First-principles data

| crystal | symmetry | theory | electron mass in the lightest direction [m_e] | electron mass in the heaviest direction [m_e] | electron density of states mass [m_e] | effective density of conduction states at 300 K [per cm³] | hole mass [m_e] | hole mass in the lightest direction [m_e] |
|---|---|---|---|---|---|---|---|---|
| tetragonal AgCuZnGeTe4 | I-4, no. 82 | HSE06+SOC | 0.21 | 0.24 | 0.36 | 5.4e+18 | 0.44 | 0.42 |
| kesterite Cu2ZnSnSe4 | - | HSE06+SOC | 0.10 | 0.11 | 0.096 | 7.4e+17 | 0.67 | 0.65 |